{"formula": "NiPtAu2Ag4", "sg": "Pm", "case": "1 + 1 superlattice", "xc": "DFT (r2SCAN)", "mean distance from Pt to its 12 nearest neighbours [Å]": 2.813, "mean distance from Ni to its 12 nearest neighbours [Å]": 2.799}
{"formula": "CoCuPtAl2", "sg": "Pmm2", "case": "1 + 1 superlattice", "xc": "DFT (r2SCAN)", "mean distance from Pt to its 12 nearest neighbours [Å]": 2.681}
{"formula": "CrFeIrPt", "sg": "Pmm2", "case": "2 + 2 superlattice", "xc": "DFT (r2SCAN)", "remark": "not the ground state", "mean distance from Pt to its 12 nearest neighbours [Å]": 2.738}
{"formula": "orthorhombic Pt3Pd3Nb2", "sg": "Pmmn", "case": "2/2 superlattice", "xc": "DFT (r2SCAN)", "mean distance from Pt to its 12 nearest neighbours [Å]": 2.800}